## β-silicon nitride, C-vacancy pair (C_Si–v_Si), in its lowest form at each charge
hybrid DFT (HSE06) results
remark: the spin is unsure; the supercell may bias an open shell's anisotropy; not checked against measurements
formation energy change ΔE_form of the defect in charge state 0 for a -1.5% hydrostatic change in cell volume: -59 meV
formation energy change ΔE_form of the defect in charge state 0 for a +1.5% hydrostatic change in cell volume: 15 meV
formation energy at -2% (001) biaxial strain relative to the unstrained crystal, q = 0: -33 meV
formation energy at +2% (001) biaxial strain relative to the unstrained crystal, q = 0: -376 meV
strain-induced shift in formation energy for the lowest-energy defect orientation, uniaxial stress along [100], -1% strain, q = 0: -145 meV
strain-induced shift in formation energy for the lowest-energy defect orientation, uniaxial stress along [100], +1% strain, q = 0: -193 meV

## CuAu-I ordered InGaAs2 (P-4m2, tetragonal), Ir incorporated on the Ga sublattice (Ir_Ga), an ordered alloy, in its lowest form at each charge
hybrid DFT (HSE06) results
remark: not checked against measurements
variation in defect formation energy with Fermi level at the top of the valence band, charge state +2, isotropic volume change of -1.5%: 2 meV
variation in defect formation energy with Fermi level at the top of the valence band, charge state +2, isotropic volume change of +1.5%: -4 meV
ΔE_form (-2% biaxial strain, (001) plane, q = +2, E_F at VBM): 125 meV
ΔE_form (+2% biaxial strain, (001) plane, q = +2, E_F at VBM): -57 meV
ΔE_form (-1% strain, uniaxial stress ∥ [100] of tetragonal cell, q = +2, E_F at VBM, most stable orientation): 107 meV
ΔE_form (+1% strain, uniaxial stress ∥ [100] of tetragonal cell, q = +2, E_F at VBM, most stable orientation): 39 meV

## monoclinic hafnium oxide (P21/c, monoclinic), Ti-Y pair (Ti_Hf–Y_Hf), in its lowest form at each charge
hybrid DFT (HSE06) results
remark: the pair may not be bound; the supercell may bias an open shell's anisotropy; not checked against measurements
variation in defect formation energy with Fermi level at the top of the valence band, charge state -2, isotropic volume change of -1.5%: 137 meV
variation in defect formation energy with Fermi level at the top of the valence band, charge state -2, isotropic volume change of +1.5%: -111 meV
ΔE_form (-2% biaxial strain, (001) plane, q = -2, E_F at VBM): 330 meV
ΔE_form (+2% biaxial strain, (001) plane, q = -2, E_F at VBM): -268 meV
change in defect formation energy at -1% strain under uniaxial stress along [100], charge state -2, Fermi level at the VBM: 107 meV
change in defect formation energy at +1% strain under uniaxial stress along [100], charge state -2, Fermi level at the VBM: -108 meV

## tetragonal zirconium silicate (I41/amd, tetragonal), La-P pair (La_Zr–P_Si), in its lowest form at each charge
hybrid DFT (HSE06) results
remark: not checked against measurements
variation in defect formation energy with Fermi level at the top of the valence band, charge state -2, isotropic volume change of -1.5%: 481 meV
variation in defect formation energy with Fermi level at the top of the valence band, charge state -2, isotropic volume change of +1.5%: -484 meV
ΔE_form (-2% biaxial strain, (001) plane, q = -2, E_F at VBM): 704 meV
ΔE_form (+2% biaxial strain, (001) plane, q = -2, E_F at VBM): -659 meV
change in defect formation energy at -1% strain under uniaxial stress along [100] for charge state -2, most favorable orientation, Fermi level at the VBM: 165 meV
change in defect formation energy at +1% strain under uniaxial stress along [100] for charge state -2, most favorable orientation, Fermi level at the VBM: -166 meV

## HZO (Pc, monoclinic), Sr-Sr pair (Sr_Hf–Sr_Hf), an ordered alloy, in its lowest form at each charge
hybrid DFT (HSE06) results
remark: not checked against measurements
variation in defect formation energy with Fermi level at the top of the valence band, charge state -2, isotropic volume change of -1.5%: 561 meV
variation in defect formation energy with Fermi level at the top of the valence band, charge state -2, isotropic volume change of +1.5%: -545 meV
ΔE_form (-2% biaxial strain, (001) plane, q = -2, E_F at VBM): 853 meV
ΔE_form (+2% biaxial strain, (001) plane, q = -2, E_F at VBM): -876 meV
change in defect formation energy at -1% strain under uniaxial stress along [100], charge state -2, Fermi level at the VBM: 133 meV
change in defect formation energy at +1% strain under uniaxial stress along [100], charge state -2, Fermi level at the VBM: -140 meV

## beta-gallium oxide, C-Ge pair (C_O–Ge_Ga), in its lowest form at each charge
hybrid DFT (HSE06) results
remark: not checked against measurements
variation in defect formation energy with Fermi level at the top of the valence band, charge state +1, isotropic volume change of -1.5%: 68 meV
variation in defect formation energy with Fermi level at the top of the valence band, charge state +1, isotropic volume change of +1.5%: -67 meV
ΔE_form (-2% biaxial strain, (001) plane, q = +1, E_F at VBM): 475 meV
ΔE_form (+2% biaxial strain, (001) plane, q = +1, E_F at VBM): -351 meV
change in defect formation energy at -1% strain under uniaxial stress along [100], charge state +1, Fermi level at the VBM: 98 meV
change in defect formation energy at +1% strain under uniaxial stress along [100], charge state +1, Fermi level at the VBM: -93 meV

## wurtzite gallium nitride, F-Zn pair (F_N–Zn_Ga), in its lowest form at each charge
hybrid DFT (HSE06) results
remark: not checked against measurements
variation in defect formation energy with Fermi level at the top of the valence band, charge state -1, isotropic volume change of -1.5%: 122 meV
ΔE_form (-2% biaxial strain, (001) plane, q = -1, E_F at VBM): -32 meV
change in defect formation energy at -1% strain under uniaxial stress along [100] for charge state -1, most favorable orientation, Fermi level at the VBM: -98 meV
change in defect formation energy at +1% strain under uniaxial stress along [100] for charge state -1, most favorable orientation, Fermi level at the VBM: -88 meV

## zincblende zinc selenide, N incorporated on the Se sublattice (N_Se), in its lowest form at each charge
hybrid DFT (HSE06) results
remark: not checked against measurements
variation in defect formation energy with Fermi level at the top of the valence band, charge state -1, isotropic volume change of -1.5%: -179 meV
variation in defect formation energy with Fermi level at the top of the valence band, charge state -1, isotropic volume change of +1.5%: 170 meV
ΔE_form (-2% biaxial strain, (001) plane, q = -1, E_F at VBM): -263 meV
ΔE_form (+2% biaxial strain, (001) plane, q = -1, E_F at VBM): 94 meV
change in defect formation energy at -1% strain under uniaxial stress along [110], charge state -1, Fermi level at the VBM: -95 meV
change in defect formation energy at +1% strain under uniaxial stress along [110], charge state -1, Fermi level at the VBM: 23 meV

## diamond-cubic germanium, Sb-H pair (Sb_Ge–H_i), in its lowest form at each charge
hybrid DFT (HSE06) results
formation energy change ΔE_form of the defect in charge state 0 for a -1.5% hydrostatic change in cell volume: 102 meV
formation energy change ΔE_form of the defect in charge state 0 for a +1.5% hydrostatic change in cell volume: -100 meV
change in defect formation energy at -2% biaxial strain in the (001) plane, most favorable orientation, charge state 0: 173 meV
change in defect formation energy at +2% biaxial strain in the (001) plane, most favorable orientation, charge state 0: -178 meV
strain-induced shift in formation energy for the lowest-energy defect orientation, uniaxial stress along [110], -1% strain, q = 0: 32 meV
strain-induced shift in formation energy for the lowest-energy defect orientation, uniaxial stress along [110], +1% strain, q = 0: -55 meV

## cubic indium phosphide (F-43m, cubic), P-Sn pair (P_In–Sn_In), in its lowest form at each charge
hybrid DFT (HSE06) results
variation in defect formation energy with Fermi level at the top of the valence band, charge state +1, isotropic volume change of -1.5%: -70 meV
variation in defect formation energy with Fermi level at the top of the valence band, charge state +1, isotropic volume change of +1.5%: 61 meV
change in defect formation energy at -2% biaxial strain in the (001) plane, most favorable orientation, charge state +1, Fermi level at the VBM: -32 meV
change in defect formation energy at +2% biaxial strain in the (001) plane, most favorable orientation, charge state +1, Fermi level at the VBM: 173 meV
change in defect formation energy at -1% strain under uniaxial stress along [110] for charge state +1, most favorable orientation, Fermi level at the VBM: -4 meV
change in defect formation energy at +1% strain under uniaxial stress along [110] for charge state +1, most favorable orientation, Fermi level at the VBM: 7 meV

## zincblende gallium arsenide (F-43m, cubic), Mg-H pair (Mg_Ga–H_i), in its lowest form at each charge
hybrid DFT (HSE06) results
remark: the pair may not be bound
variation in defect formation energy with Fermi level at the top of the valence band, charge state -2, isotropic volume change of -1.5%: 68 meV
change in defect formation energy at -2% biaxial strain in the (001) plane, most favorable orientation, charge state -2, Fermi level at the VBM: -88 meV
change in defect formation energy at -1% strain under uniaxial stress along [110] for charge state -2, most favorable orientation, Fermi level at the VBM: -118 meV

## wurtzite zinc oxide (P63mc, hexagonal), Ga-Na pair (Ga_Zn–Na_Zn), in its lowest form at each charge
hybrid DFT (HSE06) results
remark: not checked against measurements
formation energy change ΔE_form of the defect in charge state 0 for a -1.5% hydrostatic change in cell volume: 59 meV
formation energy change ΔE_form of the defect in charge state 0 for a +1.5% hydrostatic change in cell volume: -61 meV
formation energy at -2% (001) biaxial strain relative to the unstrained crystal, q = 0: 111 meV
formation energy at +2% (001) biaxial strain relative to the unstrained crystal, q = 0: -133 meV
strain-induced shift in formation energy for the lowest-energy defect orientation, uniaxial stress along [100], -1% strain, q = 0: 12 meV
strain-induced shift in formation energy for the lowest-energy defect orientation, uniaxial stress along [100], +1% strain, q = 0: -25 meV

## alpha-alumina (R-3c, rhombohedral), C-F pair (C_O–F_O), in its lowest form at each charge
hybrid DFT (HSE06) results
remark: the spin is unsure; the supercell may bias an open shell's anisotropy; not checked against measurements
variation in defect formation energy with Fermi level at the top of the valence band, charge state +1, isotropic volume change of -1.5%: 169 meV
variation in defect formation energy with Fermi level at the top of the valence band, charge state +1, isotropic volume change of +1.5%: -168 meV
ΔE_form (-2% biaxial strain, (001) plane, q = +1, E_F at VBM): 311 meV
ΔE_form (+2% biaxial strain, (001) plane, q = +1, E_F at VBM): -148 meV
change in defect formation energy at -1% strain under uniaxial stress along [100] for charge state +1, most favorable orientation, Fermi level at the VBM: 55 meV
change in defect formation energy at +1% strain under uniaxial stress along [100] for charge state +1, most favorable orientation, Fermi level at the VBM: -28 meV

## wurtzite AlN (P63mc), S on N's site next to Si on Al's site, in its lowest form at each charge
hybrid DFT (HSE06) results
remark: the pair may not be bound; not checked against measurements
variation in defect formation energy with Fermi level at the top of the valence band, charge state +2, isotropic volume change of -1.5%: 194 meV
variation in defect formation energy with Fermi level at the top of the valence band, charge state +2, isotropic volume change of +1.5%: -189 meV
ΔE_form (-2% biaxial strain, (001) plane, q = +2, E_F at VBM): 54 meV
ΔE_form (+2% biaxial strain, (001) plane, q = +2, E_F at VBM): -31 meV
change in defect formation energy at -1% strain under uniaxial stress along [100] for charge state +2, most favorable orientation, Fermi level at the VBM: -15 meV
change in defect formation energy at +1% strain under uniaxial stress along [100] for charge state +2, most favorable orientation, Fermi level at the VBM: -9 meV

## rutile germanium dioxide (P42/mnm, tetragonal), Ga-Si pair (Ga_Ge–Si_Ge), in its lowest form at each charge
hybrid DFT (HSE06) results
remark: the supercell may bias an open shell's anisotropy; not checked against measurements
variation in defect formation energy with Fermi level at the top of the valence band, charge state +1, isotropic volume change of -1.5%: 15 meV
variation in defect formation energy with Fermi level at the top of the valence band, charge state +1, isotropic volume change of +1.5%: -22 meV
ΔE_form (+2% biaxial strain, (001) plane, q = +1, E_F at VBM): -75 meV
change in defect formation energy at -1% strain under uniaxial stress along [100], charge state +1, Fermi level at the VBM: -2 meV
change in defect formation energy at +1% strain under uniaxial stress along [100], charge state +1, Fermi level at the VBM: -14 meV

## alpha-quartz silica (P3221, trigonal), Al-Li pair (Al_Si–Li_i), in its lowest form at each charge
hybrid DFT (HSE06) results
remark: the supercell may bias an open shell's anisotropy; not checked against measurements
variation in defect formation energy with Fermi level at the top of the valence band, charge state +1, isotropic volume change of -1.5%: 40 meV
variation in defect formation energy with Fermi level at the top of the valence band, charge state +1, isotropic volume change of +1.5%: -34 meV
ΔE_form (-2% biaxial strain, (001) plane, q = +1, E_F at VBM): 128 meV
ΔE_form (+2% biaxial strain, (001) plane, q = +1, E_F at VBM): -112 meV
change in defect formation energy at -1% strain under uniaxial stress along [100] for charge state +1, most favorable orientation, Fermi level at the VBM: 12 meV
change in defect formation energy at +1% strain under uniaxial stress along [100] for charge state +1, most favorable orientation, Fermi level at the VBM: -32 meV

## 4H-silicon carbide (P63mc, hexagonal), Si-H pair (Si_C–H_i), in its lowest form at each charge
hybrid DFT (HSE06) results
remark: not checked against measurements
variation in defect formation energy with Fermi level at the top of the valence band, charge state -1, isotropic volume change of -1.5%: 400 meV
variation in defect formation energy with Fermi level at the top of the valence band, charge state -1, isotropic volume change of +1.5%: -391 meV
ΔE_form (-2% biaxial strain, (001) plane, q = -1, E_F at VBM): 833 meV
ΔE_form (+2% biaxial strain, (001) plane, q = -1, E_F at VBM): -984 meV
change in defect formation energy at -1% strain under uniaxial stress along [100] for charge state -1, most favorable orientation, Fermi level at the VBM: 107 meV
change in defect formation energy at +1% strain under uniaxial stress along [100] for charge state -1, most favorable orientation, Fermi level at the VBM: -220 meV

## diamond (carbon), substitutional Cr atom (Cr_C), in its lowest form at each charge
hybrid DFT (HSE06) results
variation in defect formation energy with Fermi level at the top of the valence band, charge state -1, isotropic volume change of -1.5%: 449 meV
variation in defect formation energy with Fermi level at the top of the valence band, charge state -1, isotropic volume change of +1.5%: -440 meV
change in defect formation energy at -2% biaxial strain in the (001) plane, most favorable orientation, charge state -1, Fermi level at the VBM: 782 meV
change in defect formation energy at +2% biaxial strain in the (001) plane, most favorable orientation, charge state -1, Fermi level at the VBM: -1371 meV
change in defect formation energy at -1% strain under uniaxial stress along [110] for charge state -1, most favorable orientation, Fermi level at the VBM: 175 meV
change in defect formation energy at +1% strain under uniaxial stress along [110] for charge state -1, most favorable orientation, Fermi level at the VBM: -338 meV

## zincblende SiGe, P-vacancy pair (P_Si–v_Si), an ordered alloy, in its lowest form at each charge
hybrid DFT (HSE06) results
remark: the spin is unsure; not checked against measurements
formation energy change ΔE_form of the defect in charge state 0 for a -1.5% hydrostatic change in cell volume: -152 meV
formation energy change ΔE_form of the defect in charge state 0 for a +1.5% hydrostatic change in cell volume: 126 meV
change in defect formation energy at -2% biaxial strain in the (001) plane, most favorable orientation, charge state 0: -614 meV
change in defect formation energy at +2% biaxial strain in the (001) plane, most favorable orientation, charge state 0: 8 meV
strain-induced shift in formation energy for the lowest-energy defect orientation, uniaxial stress along [110], -1% strain, q = 0: -194 meV
strain-induced shift in formation energy for the lowest-energy defect orientation, uniaxial stress along [110], +1% strain, q = 0: -21 meV

## wurtzite beryllium oxide (P63mc, hexagonal), F-vacancy pair (F_O–v_Be), in its lowest form at each charge
hybrid DFT (HSE06) results
remark: not checked against measurements
formation energy change ΔE_form of the defect in charge state 0 for a -1.5% hydrostatic change in cell volume: 57 meV
formation energy change ΔE_form of the defect in charge state 0 for a +1.5% hydrostatic change in cell volume: -66 meV
formation energy at -2% (001) biaxial strain relative to the unstrained crystal, q = 0: 59 meV
formation energy at +2% (001) biaxial strain relative to the unstrained crystal, q = 0: -155 meV
strain-induced shift in formation energy for the lowest-energy defect orientation, uniaxial stress along [100], -1% strain, q = 0: -3 meV
strain-induced shift in formation energy for the lowest-energy defect orientation, uniaxial stress along [100], +1% strain, q = 0: -41 meV

## bixbyite In2O3 (Ia-3), C on O's site next to Mo on In's site, in its lowest form at each charge
hybrid DFT (HSE06) results
remark: not checked against measurements
variation in defect formation energy with Fermi level at the top of the valence band, charge state +1, isotropic volume change of -1.5%: -31 meV
variation in defect formation energy with Fermi level at the top of the valence band, charge state +1, isotropic volume change of +1.5%: 28 meV
change in defect formation energy at -2% biaxial strain in the (001) plane, most favorable orientation, charge state +1, Fermi level at the VBM: -23 meV
change in defect formation energy at +2% biaxial strain in the (001) plane, most favorable orientation, charge state +1, Fermi level at the VBM: 40 meV
change in defect formation energy at -1% strain under uniaxial stress along [110] for charge state +1, most favorable orientation, Fermi level at the VBM: -26 meV
change in defect formation energy at +1% strain under uniaxial stress along [110] for charge state +1, most favorable orientation, Fermi level at the VBM: -19 meV

## body-centered cubic tantalum, substitutional Hf atom (Hf_Ta)
DFT (PBEsol) results
remark: this method missed its lab check
ΔE_f at a hydrostatic volume change ΔV/V_0 = -1.5%: 59 meV
ΔE_f at a hydrostatic volume change ΔV/V_0 = +1.5%: -60 meV
formation energy relative to the unstrained crystal at -2% biaxial strain in the (110) plane: 73 meV
formation energy relative to the unstrained crystal at +2% biaxial strain in the (110) plane: -79 meV
ΔE_f at -1% strain under uniaxial stress along [100]: 10 meV
ΔE_f at +1% strain under uniaxial stress along [100]: -11 meV

## bcc iron, substitutional Ta atom (Ta_Fe)
RPBE results
remark: this method missed its lab check
ΔE_f at a hydrostatic volume change ΔV/V_0 = -1.5%: 136 meV
ΔE_f at a hydrostatic volume change ΔV/V_0 = +1.5%: -128 meV
formation energy relative to the unstrained crystal at -2% biaxial strain in the (110) plane: 232 meV
formation energy relative to the unstrained crystal at +2% biaxial strain in the (110) plane: -162 meV
ΔE_f at -1% strain under uniaxial stress along [100]: 28 meV
ΔE_f at +1% strain under uniaxial stress along [100]: -25 meV